Compound  Space group  System  Theory  Remark  Energy of formation [eV]
ordered TiPtS$_{1.5}$Se$_{2.5}$  No. 6  $\mathrm{Vac_{Pt}}^{×}$ (site 2 of 2), relative to the pure elements, supercell of 24 atoms  BEEF-vdW  doubtful: it includes the strain energy of another functional's geometry  3.21
Sc$_6$P$_2$S$_3$O  No. 2  $\mathrm{Vac_{Sc}}^{×}$ (next to 3 P and 3 S), relative to the pure elements, supercell of 36 atoms  r²SCAN+D3(BJ)-ATM  -  2.92
Y$_2$PtGa$_8$  No. 123  $\mathrm{C_{i}}^{×}$, relative to the pure elements, supercell of 44 atoms  r²SCAN  doubtful  1.55
Sr$_2$PtH$_4$  No. 139  $\mathrm{Vac_{Sr}}^{×}$, relative to the pure elements, supercell of 35 atoms  r²SCAN+D3(BJ)  -  6.04
LaInO  No. 129  $\mathrm{In_{La}}^{×}$, relative to the pure elements, supercell of 24 atoms  r²SCAN  -  4.32
ordered Ca$_4$As$_{2.5}$P$_{0.5}$  No. 82  $\mathrm{Vac_{Ca}}^{×}$ (site 2 of 2), relative to the pure elements, supercell of 28 atoms  r²SCAN  -  2.81
Mg2Ga3AlO8  R3m  neutral O vacancy (next to 2 Ga and 2 Mg), 28-atom cell, from the pure elements  HSE06  doubtful: it includes the strain energy of another functional's geometry  5.56
TiTa$_2$VSi$_8$  No. 5  $\mathrm{Ti_{Si}}^{×}$ (next to 2 Si, 4 Ta and 2 V), relative to the pure elements, supercell of 36 atoms  LDA  doubtful: it includes the strain energy of another functional's geometry  -0.09